{"compound": "AcGaN2", "space_group": "P3121", "method": "the Wannier-Mott model (on r2SCAN's masses and permittivity)", "remark": "by the Wannier-Mott model", "calculated exciton binding energy included in the optical gap [eV]": 0.09}
{"compound": "NaSSbSe", "space_group": "Cc", "method": "the Wannier-Mott model (on r2SCAN's masses and permittivity)", "remark": "by the Wannier-Mott model", "calculated exciton binding energy included in the optical gap [eV]": 0.07}
{"compound": "GeIrSe", "space_group": "P21/c", "method": "the Wannier-Mott model (on r2SCAN's masses and permittivity)", "remark": "by the Wannier-Mott model", "calculated exciton binding energy included in the optical gap [eV]": 0.01}
{"compound": "ordered Ga0.5Al0.5P", "space_group": "P63mc", "method": "the Wannier-Mott model (on r2SCAN's masses and permittivity)", "remark": "by the Wannier-Mott model", "calculated exciton binding energy included in the optical gap [eV]": 0.02}